{"compound": "outward diffusion of F at the stepped Ir(211) surface", "system": "the most weakly bound atom of an adsorbed layer of 5.5 F atoms/nm² (4 per cell), with the others left on the surface, from its most stable site up to 2.15 Å deep to that on the surface", "method": "rev-vdW-DF2 + harmonic transition-state theory", "remark": "not checked against measurements; a host atom moved far off its site; metastable, as a structure with a displaced host atom lies lower; the saddle leads to a state with a displaced host atom", "log10 of the rate constant in s⁻¹ (200 °C)": 11.8, "log10 of the rate constant in s⁻¹ (300 °C)": 11.9, "log10 of the rate constant in s⁻¹ (400 °C)": 12.1}
{"compound": "bare RuAl(110)", "system": "ordered monolayer of the carboxylic acid C13H26O2 (R-COOH → RCOO* + ½ H2, R = dodecyl), 3.19 molecules per nm², 2 per cell", "method": "optB88-vdW on rev-vdW-DF2 geometries", "remark": "not checked against measurements; r2SCAN+rVV10's magnetism here may be an artefact; noisy by about 0.05 eV", "work function of the uncoated surface [eV]": 4.92}
{"compound": "the reaction ScBr2* + H* → ScBr* + HBr* on Sc/Si-terminated ScSi(010) (axes c < a < b)", "method": "optB88-vdW//rev-vdW-DF2", "remark": "the same calculation in rev-vdW-DF2 missed its lab check; no saddle, and the path may rise further; the top lies below the separated reactants or products", "energy of the proposed path's top above the separately adsorbed reactants [eV]": 3.14}
{"compound": "diamond (C)", "system": "C-Mg pair (Cᵢ–Mg_C), charge -1, C1 but nearly Cs symmetry, local vibrational mode: the highest of 2 found about its light atoms, mostly of atoms other than the defect's C", "method": "DFT-r2SCAN", "share of the mode's kinetic energy (on a nearby C, the higher in share of 2 such)": 0.58, "share of the mode's kinetic energy (on a C 1.50 Å from the defect's C)": 0.29, "share of the mode's kinetic energy (on a nearby C, the lower in share of 2 such)": 0.10}
{"compound": "bare monoclinic HfO2(-111)", "system": "one impact of a neutral 25 eV C atom, incident along the normal, on a line that passes 0.80 Å from O 1.2 Å below the top and 1.59 Å from Hf 1.2 Å below the top, slab at 0 K, depths below the host's highest atom, negative above it", "method": "r²SCAN molecular dynamics", "remark": "one trajectory, not a mean", "distance from the projectile to its nearest atom (at 17.5 fs) [Å]": 0.99, "distance from the projectile to its nearest atom (at 20.3 fs) [Å]": 1.24, "distance from the projectile to its nearest atom (at 38.9 fs) [Å]": 1.45, "distance from the projectile to its nearest atom (at 73 fs) [Å]": 1.83, "distance from the projectile to its nearest atom (at 109 fs) [Å]": 1.75, "distance from the projectile to its nearest atom (at 203.5 fs) [Å]": 1.39}
{"compound": "amorphous 1:1:2 indium-gallium-zinc oxide", "system": "O atom (bonded to 2 Ga and 1 Zn; to 2 Ga without the defect; 3.68 Å from the defect) at interstitial H (charge +1; as a hydroxyl; nearest metals Ga at 2.5 Å, In at 2.7 Å, Zn at 2.7 Å, Zn at 2.7 Å and Zn at 2.9 Å)", "method": "LAK on r²SCAN geometries", "remark": "such values missed their lab check; a learned potential made the glass", "quadrupole coupling C_Q of ¹⁷O [MHz]": 5.31}
{"compound": "Re", "space_group": "P63/mmc", "system": "Mn migration by the vacancy mechanism, on Re's site, paired with a vacancy of Re", "method": "PBEsol on r²SCAN geometries", "remark": "the same calculation in r2SCAN missed its lab check on differences between solutes", "activation energy of diffusion with equilibrium vacancies [eV]": 5.03, "activation energy of diffusion at a fixed vacancy concentration [eV]": 1.54}
{"compound": "amorphous MgSiO3", "system": "one Kr atom, at one cell's lowest site, centred 2.3 Å from the nearest atom of the undisturbed glass, closest contact Kr to O 2.71 Å", "method": "r²SCAN+rVV10", "remark": "not checked against measurements; a learned potential made the glass", "solution energy (from the free gas, negative if bound) [eV]": 1.11, "zero-point correction to the solution energy [eV]": 0.02}
{"compound": "low-cristobalite SiO₂(101) (NH₂ coverage: 4.9 nm⁻²)", "system": "those unreacted N-H bonds that were held in place (14 per cell) around the step N-H* + SiMe3(NMe2) → N-SiMe3* + HNMe2, 1.6 nm² cell", "method": "finite-field PBEsol", "remark": "not checked against measurements; one of several forms of this termination; the product may have lower forms; each bond is taken as a local mode", "summed infrared intensity of their stretches (after the step, field normal to the surface) [km/mol]": 54}
{"compound": "h-BN", "space_group": "P6₃/mmc", "system": "Be on the B site (Be_B), net spin 1 μB at charge 0 and 0 μB at charge -1", "method": "HISS", "remark": "this method missed its lab check", "transition level above valence band (0/-1) [eV]": 1.03, "transition level below conduction band (0/-1) [eV]": 5.23, "measured": "BN (cubic (zincblende), F-43m): defect level above the valence band 0.23 eV (single crystal, for Be, acceptor, activation energy from electrical properties); BN (cubic, F-43m): defect level above the valence band 0.23 eV (for Be, acceptor, activation energy)"}
{"compound": "unmodified cobalt (0001)", "system": "ordered monolayer of the carboxylic acid C12H22O2 (R-COOH → RCOO* + ½ H2, R = undec-10-enyl), 5.44 molecules per nm², 2 per cell", "method": "rev-vdW-DF2", "remark": "not checked against measurements; uncertain by about 0.2 μB", "change in the ferromagnetic slab's spin moment on coating [μB per molecule]": -0.1}
{"compound": "amorphous GaZnO_x (Ga/Zn = 2/1)", "system": "Ga atom (bonded to 4 O at 1.79 to 1.87 Å) (the lower in coupling of 2 such), defect-free, quenched sample 4", "method": "LAK on r²SCAN geometries", "remark": "such values missed their lab check; a learned potential made the glass", "quadrupole coupling C_Q of ⁷¹Ga [MHz]": 11.5}
{"compound": "amorphous InGaO_x (In/Ga = 2/1)", "system": "O atom (bonded to 3 In and 1 Ga; 3.38 Å from the defect) at an O vacancy (charge +2; the missing O was bonded to 4 In; nearest metals In at 2.1 Å, In at 2.2 Å, In at 2.4 Å, In at 2.7 Å and In at 3.2 Å)", "method": "DFT-r2SCAN", "remark": "such values missed their lab check; a learned potential made the glass", "quadrupole coupling C_Q of ¹⁷O [MHz]": -1.65, "field-gradient asymmetry η": 0.70}
{"compound": "Al(111) (clean surface)", "system": "surface Al atom (bonded to H and 9 Al; level with the adsorbate-free surface's top heavy atom) beside the adsorbed product of the step B2H6 → H* + B2H5* (B2H6 dissociates at its B-H bond), coverage 0.91 per nm²", "method": "r²SCAN+rVV10", "remark": "the product may have lower forms", "bond length Al-H [Å]": 1.82, "shortest bond length Al-Al [Å]": 2.76, "longest bond length Al-Al [Å]": 3.00}
{"compound": "amorphous In-Zn oxide (In:Zn = 1:5)", "system": "Zn atom (bonded to 4 O; 3.13 Å from the defect) at an O vacancy holding one H (charge -1; as H on metal; the missing O was bonded to 4 Zn; nearest metals Zn at 1.9 Å, Zn at 1.9 Å, Zn at 2.0 Å, Zn at 2.5 Å and In at 3.0 Å)", "method": "HSE06 on r²SCAN geometries", "remark": "such values missed their lab check; a learned potential made the glass; it may ionize in a larger cell; metals trap two of the electrons, and in HSE06 such forms are almost never as stable as charge +1", "quadrupole coupling C_Q of ⁶⁷Zn [MHz]": 17.9}
{"compound": "gas-phase oxidative insertion of Ru(tmm)(CO)₂ into PH₃ to form RuH(PH₂)(tmm)(CO)₂", "system": "tmm: trimethylenemethane", "method": "ωB97M-V//ωB97X-D3(BJ)", "remark": "this method missed its lab check on transition metals' reaction enthalpies; a species has a lower, rearranged form; a species is a high-lying triplet, not what would really form", "reaction enthalpy at 298 K [kJ/mol]": 92.8, "Gibbs energy of reaction at 100 °C and 1 bar [kJ/mol]": 140.2, "Gibbs energy of reaction at 200 °C and 1 bar [kJ/mol]": 152.8, "Gibbs energy of reaction at 300 °C and 1 bar [kJ/mol]": 164.9, "Gibbs energy of reaction at 400 °C and 1 bar [kJ/mol]": 176.8}
{"compound": "amorphous In-Ga-Zn oxide (In:Ga:Zn = 2:1:2)", "system": "Ga atom (bonded to 5 O; to 4 O without the defect; 3.20 Å from the defect) at an O vacancy (charge 0; the missing O was bonded to 2 In and 1 Ga; nearest metals In at 1.5 Å, In at 2.0 Å, Ga at 2.1 Å, Ga at 3.2 Å and Zn at 3.4 Å)", "method": "LAK on r²SCAN geometries", "remark": "such values missed their lab check; a learned potential made the glass", "quadrupole coupling C_Q of ⁷¹Ga [MHz]": 17.2}
{"compound": "β-Si₃N₄(0001) with surface densities of 6.0 nm⁻² for NH₂ and 6.0 nm⁻² for NH", "system": "band of the symmetric N-H stretch of weakly hydrogen-bonded NH2 bonded to Hf and Si (the lower in wavenumber of 2 such; one mode per cell) at the reacting site before the step N-HfCl(NH2)2* + NH3 → N-Hf(NH2)3* + HCl (earlier: HfCl4 binds at N-H and loses Cl as HCl, then NH3 replaces the grafted group's Cl with NH2, releasing HCl (twice)), 1.5 nm² cell", "method": "r²SCAN+rVV10", "remark": "not checked against measurements", "infrared intensity (per cell, field normal to the surface) [km/mol]": 25}
{"compound": "amorphous GaZnO_x (Ga/Zn = 1/2)", "system": "O atom (neighbours Ga at 1.86 Å (which has 4 O), Zn at 1.93 Å (4 O), Zn at 1.95 Å (4 O)), defect-free, quenched sample 4, 1 eV broadening, energy scale calibrated to ZnO's measured peak", "method": "r²SCAN with half a core hole", "remark": "not checked against measurements; a learned potential made the glass", "peak cross-section of the O K-edge absorption (1st of 3 peaks) [Mb]": 1.06, "peak cross-section of the O K-edge absorption (2nd of 3 peaks) [Mb]": 1.08, "peak cross-section of the O K-edge absorption (3rd of 3 peaks) [Mb]": 0.47}
{"compound": "Sc,P-codoped polar orthorhombic HfO₂ (Pca2₁) with 6.25% Sc and 6.25% P on the cation sites", "system": "stress-free, one quasi-random Hf28Sc2P2O64 cell", "method": "r²SCAN+rVV10", "density [g/cm³]": 9.649, "effective polar phonon frequency [cm-1]": 285}
{"compound": "isolated Ni adatom on Cu(100) under 3% biaxial tensile strain", "method": "transition-state theory on r²SCAN+rVV10", "remark": "not checked against measurements", "rate per path of hopping in the easiest direction (25 °C) [s⁻¹]": 1.0, "rate per path of hopping in the easiest direction (100 °C) [s⁻¹]": 360, "rate per path of hopping in the easiest direction (250 °C) [s⁻¹]": 280000, "rate per path of hopping in the easiest direction (400 °C) [s⁻¹]": 1.1e+07}
{"compound": "wurtzite GaN", "system": "N-Sc pair (Nᵢ–Sc_Ga), net spin 1 μB at charge 0 and 0 μB at charge -1", "method": "DD-r²SCAN", "mass-weighted displacement ΔQ between the charge states (0/-1) [amu^½ Å]": 3.46, "largest displacement of an atom between the charge states (0/-1) [Å]": 0.55}
{"compound": "non-crystalline GeSe", "system": "one N2 molecule", "method": "rev-vdW-DF2 on r²SCAN+rVV10 geometries", "remark": "not checked against measurements; a learned potential made the glass", "solution energy at the lowest site (from the free gas, negative if bound, median over 5 cells) [eV]": 0.24}
{"compound": "gas-phase dissociative ionization e⁻ + Rh(acac) → Rh + acac⁺ (rearranged) + 2 e⁻", "system": "acac: acetylacetonato", "method": "CCSD(T)//ωB97X-D3(BJ)", "remark": "not checked against measurements; a ground state's spin is unsure; an atom's spin-orbit lowering may be too small", "thermochemical threshold energy at 0 K [eV]": 11.72}